First-principles data

When KWO(P2O7) [P21/c] is calculated with r2SCAN+U, the electron effective mass along an axis tilted 17 degrees from [10−1] is 9.1 mₑ, the electron effective mass along [010] is 15 mₑ and the electron effective mass along an axis tilted 31 degrees from [101] is 21 mₑ.

We ran r2SCAN+rVV10 on BiMo2O7(O3) [P21/m] and found that its electron effective mass along an axis tilted 2 degrees from [101] is 9.6 mₑ, its electron effective mass along an axis tilted 3 degrees from [10−1] is 30 mₑ and its electron effective mass along [010] is 32 mₑ.

When TiNa₂GeS₅ [Cmc2₁] is calculated with DFT (r2SCAN), the electron effective mass along the a axis is 0.83 mₑ and the electron m* (∥ c) is 9.1 mₑ.

We ran DFT (r2SCAN) on TlInGeF<sub>6</sub> [P3m1] and found that its m<sub>e</sub>* in the ab plane is 0.50 mₑ and its electron m* (∥ c) is 0.71 mₑ.

When CaNb10O18 [Pc] is calculated with DFT (r2SCAN), the effective mass of electrons at an angle of 16° to the normal of the ab plane is 0.82 mₑ, the electron effective mass in a direction tilted 16 degrees from the a axis is 1.6 mₑ and the electron effective mass along [010] is 1.6 mₑ.

When AgNiIrF<sub>6</sub> [P-31c] is calculated with r2SCAN+U, the m<sub>e</sub>* in the ab plane is 0.59 mₑ and the electron m* (∥ c) is 0.58 mₑ.

When MnCaNa₂Cl₆ [R3] is calculated with r2SCAN+U+rVV10, the m<sub>e</sub>* in the ab plane is 19 mₑ and the electron m* (∥ c) is 18 mₑ.

We ran DFT (r2SCAN) on Cs<sub>3</sub>KAg<sub>2</sub>F<sub>9</sub> [P-3m1] and found that its m<sub>e</sub>* in the ab plane is 3.9 mₑ.

We ran r2SCAN+rVV10 on CuIn<sub>3</sub>Se<sub>5</sub> [P1] and found that its electron effective mass along an axis tilted 7 degrees from [1−1−1] is 0.13 mₑ and its electron effective mass perpendicular to that direction is 0.11 mₑ.

We ran r2SCAN+rVV10 on SiOF<sub>2</sub> [Pbcm] and found that its electron m* (∥ c) is 0.54 mₑ, its electron effective mass along [010] is 0.58 mₑ and its electron effective mass along the a axis is 0.59 mₑ.

We ran r2SCAN+U on Ca2ZrMoO6 [P-1] and found that its electron effective mass along an axis tilted 4 degrees from [110] is 0.58 mₑ and its electron effective mass along an axis tilted 4 degrees from [1−10] is 0.66 mₑ.

When C<sub>14</sub>H<sub>13</sub>BClF<sub>2</sub>N<sub>3</sub>O [P-1] is calculated with r2SCAN+rVV10, the electron effective mass along an axis tilted 7 degrees from [011] is 1.3 mₑ, the electron effective mass in a direction tilted 6 degrees from the a axis is 11 mₑ and the electron effective mass along an axis tilted 12 degrees from [01−1] is 19 mₑ.